1. rhombohedral Fe4Pt3 (R3, #146): r²SCAN volume 13.7 Å^3/atom
2. Ag2HgGeS2Te2 (Fmm2): r²SCAN volume 27.7 Å^3/atom
3. Ti3Cr5 (Im-3m): PET-OMat-S (machine-learned potential) volume 13.5 Å^3/atom
4. hexagonal CdBaNH (P63mc, #186): r²SCAN volume 18.9 Å^3/atom
5. hexagonal CoFe3Zr2 (P63/mmc, #194): GGA-PBEsol volume 13.6 Å^3/atom
6. Hf3C2Sb (P63/mmc), -1.5% biaxial strain in the (0001) plane: r²SCAN volume 15.3 Å^3/atom
7. monoclinic Bi5GeS5 (C2/m, #12): r²SCAN volume 26.9 Å^3/atom
8. tetragonal CuTiSc2 (P4/mmm, #123): PET-MAD-S 1.6 (machine-learned potential) volume 18.9 Å^3/atom
9. tetragonal Al4CuCo3 (P4/mmm, #123), -1.2% uniaxial strain parallel to [100]: r²SCAN volume 11.6 Å^3/atom
10. Be2Zn5S7 (R3m), +1% biaxial strain in the (0001) plane: PET-MAD-S 1.6 (machine-learned potential) volume 18.4 Å^3/atom
11. cubic HfMnF6 (Fm-3m, #225), ferromagnetic alignment: DFT-LDA volume 16.2 Å^3/atom
12. Sc3TaCo4 (P4/mmm), -1% biaxial strain in the (001) plane: r²SCAN volume 14.7 Å^3/atom